## gas-phase dissociation [(ZnBr2)2]⁻ (rearranged) → ZnBr2⁻ + ZnBr2
ωB97M-V//ωB97X-D3(BJ) results
remark: not checked against measurements
dissociation energy at 0 K: 1.61 eV

## the gas-phase dissociation AsOBr2⁻ → AsOBr + Br⁻
ωB97M-V//ωB97X-D3(BJ) results
remark: not checked against measurements
dissociation energy at 0 K: 1.73 eV

## gas-phase dissociation ReO2(OMe)⁻ → ReO2 + OCH3⁻
ωB97M-V//ωB97X-D3(BJ) results
remark: not checked against measurements
dissociation energy at 0 K: 5.07 eV

## the gas-phase dissociation CoCl2(NHMe2)⁻ (in loosely held pieces) → CoCl(NHMe2)⁻ (as loosely held pieces) + Cl
ωB97M-V//ωB97X-D3(BJ) results
remark: not checked against measurements
dissociation energy at 0 K: 5.31 eV

## the gas-phase dissociation LaCl2(SH)⁺ → LaCl(SH)⁺ + Cl
ωB97M-V//ωB97X-D3(BJ) results
remark: not checked against measurements
dissociation energy at 0 K: 2.17 eV

## breakup of free SbCl2(SH)⁺ into the SH⁺ fragment ion and its neutral partner SbCl2
ωB97M-V//ωB97X-D3(BJ) results
remark: not checked against measurements
dissociation energy at 0 K: 3.32 eV

## gas-phase dissociation AlHPh⁻ → AlPh⁻ + H
ωB97M-V//ωB97X-D3(BJ) results
remark: not checked against measurements
dissociation energy at 0 K: 2.98 eV

## gas-phase dissociation HfCl3(OPh)⁺ → HfCl3 + OPh⁺
ωB97M-V//ωB97X-D3(BJ) results
remark: not checked against measurements
dissociation energy at 0 K: 4.68 eV

## gas-phase bond cleavage in POF2⁻ yielding POF + F⁻
ωB97M-V//ωB97X-D3(BJ) results
remark: not checked against measurements
dissociation energy at 0 K: 3.12 eV

## the gas-phase dissociation W(NMe2)⁻ → W + NMe2⁻
ωB97M-V//ωB97X-D3(BJ) results
remark: not checked against measurements; includes a large, rough spin-orbit shift; a ground state's spin is unsure
dissociation energy at 0 K: 3.55 eV

## dissociation of CFI3⁻ into CFI2⁻ and I in the gas phase
ωB97M-V//ωB97X-D3(BJ) results
remark: not checked against measurements
dissociation energy at 0 K: 1.19 eV

## the gas-phase dissociation AlMe2(NMe3)⁺ → AlMe(NMe3)⁺ + CH3
ωB97M-V//ωB97X-D3(BJ) results
remark: not checked against measurements
dissociation energy at 0 K: 3.75 eV

## dissociation of MoCl2(CO)⁻ into MoCl(CO)⁻ and Cl in the gas phase
ωB97M-V//ωB97X-D3(BJ) results
remark: not checked against measurements
dissociation energy at 0 K: 4.69 eV

## gas-phase fragmentation of the loose ion–neutral complex TiF4(C2H4)⁻ to F⁻ + TiF3(C2H4)
ωB97M-V//ωB97X-D3(BJ) results
remark: not checked against measurements
dissociation energy at 0 K: 3.58 eV

## neutral loss of Cl from rearranged gaseous RhHCl⁺ yielding the fragment ion RhH⁺
ωB97M-V//ωB97X-D3(BJ) results
remark: not checked against measurements
dissociation energy at 0 K: 3.61 eV

## the gas-phase dissociation RuCp(SiH3)(CO)2⁺ → RuCp(SiH3)(CO) + CO⁺
ωB97M-V//ωB97X-D3(BJ) results
remark: not checked against measurements
dissociation energy at 0 K: 8.24 eV

## gas-phase dissociation SiCpCl⁺ → SiCp + Cl⁺
ωB97M-V//ωB97X-D3(BJ) results
remark: not checked against measurements
dissociation energy at 0 K: 9.51 eV

## the gas-phase dissociation GaMe(dmae)⁺ → Ga(dmae) + CH3⁺, dmae: 2-dimethylaminoethoxo
ωB97M-V//ωB97X-D3(BJ) results
remark: not checked against measurements
dissociation energy at 0 K: 5.68 eV

## the gas-phase dissociation SeMe(SMe)⁻ → Se(SMe)⁻ + CH3
ωB97M-V//ωB97X-D3(BJ) results
remark: not checked against measurements
dissociation energy at 0 K: 0.85 eV

## the gas-phase dissociation Zn(NHtBu)2⁻ → Zn(NHtBu)⁻ + NHtBu
ωB97M-V//ωB97X-D3(BJ) results
remark: not checked against measurements; the ion is at best metastable
dissociation energy at 0 K: 1.95 eV

## N2H2⁺ → H⁺ + N2H in the gas phase, parent molecule: diazene
ωB97M-V//ωB97X-D3(BJ) results
remark: not checked against measurements
dissociation energy at 0 K: 6.56 eV

## gas-phase dissociation HNEtMe⁺ → NEtMe⁺ (rearranged) + H, parent molecule: ethylmethylamine
ωB97M-V//ωB97X-D3(BJ) results
remark: not checked against measurements
dissociation energy at 0 K: 1.05 eV

## the gas-phase dissociation SiCl3Br⁺ → SiCl2Br⁺ + Cl
ωB97M-V//ωB97X-D3(BJ) results
remark: not checked against measurements
dissociation energy at 0 K: 1.56 eV

## gas-phase dissociation Ti(MeCp)Cl3⁻ → Ti(MeCp)Cl2⁻ + Cl
ωB97M-V//ωB97X-D3(BJ) results
remark: not checked against measurements
dissociation energy at 0 K: 4.28 eV

## gas-phase bond cleavage in CrF4⁻ yielding CrF3 + F⁻
ωB97M-V//ωB97X-D3(BJ) results
remark: not checked against measurements
dissociation energy at 0 K: 3.83 eV

## Cl loss from MoClBr4⁺ to give MoBr4⁺ in the gas phase
ωB97M-V//ωB97X-D3(BJ) results
remark: not checked against measurements; unsure, as CCSD(T) disagrees; a ground state's spin is unsure
dissociation energy at 0 K: 1.14 eV

## gas-phase dissociation Ru(allyl)Br(CO)2⁺ → Ru(allyl)(CO)2⁺ + Br
ωB97M-V//ωB97X-D3(BJ) results
remark: not checked against measurements
dissociation energy at 0 K: 1.68 eV

## the gas-phase dissociation B(CF3)Cl2⁻ → BCl2 + CF3⁻
ωB97M-V//ωB97X-D3(BJ) results
remark: not checked against measurements
dissociation energy at 0 K: 3.58 eV

## gas-phase dissociation Hf(SMe)4⁻ → Hf(SMe)3⁻ + SMe
ωB97M-V//ωB97X-D3(BJ) results
remark: not checked against measurements; a ground state's spin is unsure
dissociation energy at 0 K: 4.26 eV

## the gas-phase dissociation WCp2H2⁻ → WCp2H + H⁻
ωB97M-V//ωB97X-D3(BJ) results
remark: not checked against measurements; the ion is at best metastable
dissociation energy at 0 K: 1.54 eV

## dissociation of VH2⁻ into VH⁻ and H in the gas phase
ωB97M-V//ωB97X-D3(BJ) results
remark: not checked against measurements
dissociation energy at 0 K: 2.68 eV

## the gas-phase dissociation TiCl3(OPh)⁻ → TiCl2(OPh) + Cl⁻
ωB97M-V//ωB97X-D3(BJ) results
remark: not checked against measurements
dissociation energy at 0 K: 2.90 eV